DFT results

LAK ΔSCF on r2SCAN geometries predicts that a metal with a share of the trapped electrons at interstitial H (charge -1; with two electrons trapped on metals) in a-InGaZnO4 obtained at a quenching rate of 3 K ps⁻¹ (remark: not checked against measurements; a learned potential made the glass; some sites may ionize in a larger cell; some sites aren't minima in HSE06; most sites include a lasting rearrangement of the glass; most sites are probably less stable than at charge +1) has a scatter (1σ) of the core-level In 3d binding-energy shift (over 28 sites where that is In) of 0.34 eV.